Simulation summary

| Crystal | System | Functional | Remark | Result |
|---|---|---|---|---|
| thermal ALD of Ru on Ru(0001) from Ru(CH3)Cp(CO)2, then O2, then CH3OH | doses: 10 Pa for 2 s then 100 Pa for 10 s then 100 Pa for 10 s, with 5 s purges | a mean-field microkinetic model on rev-vdW-DF2 (worse than guessing on published processes) | this model missed its lab check; the model has no sink for the precursor's carbon, so any that stays limits growth; self-limited growth | net growth per cycle (GPC) of Ru at 300 °C 3.0 atoms/nm²; net growth per cycle (GPC) of Ru at 400 °C 1.9 atoms/nm² |
| thermal ALD of RuSi on Ru/Si-terminated CsCl-type RuSi(110) from Ru(CO)5, then Si3H8 | doses: 10 Pa for 2 s then 100 Pa for 10 s, with 5 s purges | a mean-field microkinetic model on rev-vdW-DF2 (worse than guessing on published processes) | this model missed its lab check; growth from the precursor alone may be false; the model has no sink for the precursor's carbon, so any that stays limits growth; unlimited, CVD-like growth from an endless supply of gas, off the film's composition, with solid C favoured | net growth per cycle (GPC) of Ru at 200 °C 260 atoms/nm²; net growth per cycle (GPC) of Si at 200 °C 400 atoms/nm²; net growth per cycle (GPC) of Ru at 400 °C 130000 atoms/nm²; net growth per cycle (GPC) of Si at 400 °C 200000 atoms/nm² |